Imidazole adsorbed on a-SiO$_2$ (4.1 OH/nm²) (cell footprint 1.45 nm²) was studied in transition-state theory on HSE06-D3(BJ)//r2SCAN+rVV10 (remark: not checked against measurements; one patch of a glass that a learned potential made; the slab has a lower form), where its activation energy for molecular desorption from the Arrhenius equation at 250 °C equals 1.28 eV, its log10 of the molecular desorption rate constant in s⁻¹ at 150 °C equals 1.7, its log10 of the molecular desorption rate constant in s⁻¹ at 250 °C equals 4.7, its log10 of the molecular desorption rate constant in s⁻¹ at 350 °C equals 6.6 and its log10 of the molecular desorption rate constant in s⁻¹ at 450 °C equals 8.0.